Computed values

* ScTi2InN in P4/mmm: PET-OMat-S (machine-learned potential) (remark: doubtful: the cell and its end members may not have kept one structure) energy of mixing from Ti3InN and Sc3InN in the Pm-3m structure 23.64 meV/atom